First-principles data

[Stillinger-Weber (force field)] CdHg₃SSe₃ in Pm: v_t (polycrystal) = 1.751 km s⁻¹, θ_D^el = 193.9 K
[AM05] Al₃BP₃As in Pmm2: computed bandgap = 0.58 eV
[r²SCAN] Rb₂CdZnF₆ in Fm3̄m: ΔH_f = -2.78 eV per atom
[PET-MAD-S 1.6 (machine-learned potential)] PbZn₄Se₃Te₂ in R3m: lowest zone-center optical phonon frequency (negative if imaginary) = -25.95 cm-1
[HSE] AgBi₃Se₆ in P1̄: ΔH_f = -0.18 eV per atom
[HSE] Ga3AlNP3 in Pmm2: lowest zone-center optical phonon frequency (negative if imaginary) = 88.77 cm-1
[GGA-PBEsol] TaW2MoN4 in Pmm2: ΔH_f = -0.60 eV per atom
[HISS] Ge13C in I-4m2, -1% biaxial strain in the (001) plane (remark: doubtful): computed direct band gap = 0.337 eV
[r²SCAN] In₂S₃ in C2/m, +2% biaxial strain parallel to (001): distance from sulfur to the furthest atom in its first coordination sphere = 2.848 angstrom, lattice strain perpendicular to the (001) planes = -1.029 %
[PET-OMat-S (machine-learned potential)] WFe₂Ni in P4/mmm, at p = 5 GPa: lowest zone-center optical phonon frequency (negative if imaginary) = 154.7 cm-1
[GGA-PBEsol] Al₂Se₅ in I4/m, uniaxial [100] strain of -1%: lowest zone-center optical phonon frequency (negative if imaginary) = 98.50 cm-1, average electronic part of the relative permittivity = 10.40, static refractive index n(0) averaged over directions = 3.225
[r²SCAN] orthorhombic NiGe, uniaxial [010] strain of +3%: DOS near E_F (about ±0.2 eV) = 0.302 states/eV per atom, uniaxial tensile stress (negative in compression) = 3.650 GPa
[r²SCAN] TiPdGe in Pnma: computed bandgap = 0.00 eV
[r²SCAN] SrMg₂P₂ in I4/mmm: computed direct band gap = 1.720 eV
[r2SCAN+D3(BJ)] LiSeO₃F in C2/m: CBM effective mass = 0.79 mₑ
[evGW0@r2SCAN] TeSeO6 in R-3, -1.2% uniaxial strain along [0001]: computed bandgap = 3.08 eV
[PET-OMat-S (machine-learned potential)] Ni₂CuGa in I4̄m2: lowest zone-center optical phonon frequency (negative if imaginary) = 169.4 cm-1
[r2SCAN+D3(BJ)-ATM] MgBi₂HfO₆ in R3: ΔH_f = -2.37 eV per atom
[GGA-PBEsol] CsAg₂YCl₆ in R3̄: ΔH_f = -1.55 eV per atom
[LAK] In5Sb3Se3 in Pmm2 (remark: doubtful: it includes the strain energy of another functional's geometry): ΔH_f = -0.46 eV per atom
[HSE] In₃P₂Sb in Cm (remark: doubtful: the gap is so narrow that the bands may be inverted): CBM effective mass = 0.05 mₑ
[GGA-PBEsol] Ba₈SiGe₃O₁₆ in Pm: average electronic part of the relative permittivity = 3.770, static refractive index n(0) averaged over directions = 1.942
[rVV10] GaSb₃Se₄Te₂ in R3m: average volume per atom = 28.6 Å³/atom
[GGA-PBEsol] β1-Cu3Al in Fm-3m, -1.5% uniaxial strain along [111]: computed bandgap = 0.00 eV